First-principles data

- rhombohedral Pb2ZnWO6 [R-3, No. 148]: r²SCAN net spin moment 0.00 μ_B/atom
- AlSeBr [Pnma]: HSE06+D3 net spin moment 0.00 μ_B/atom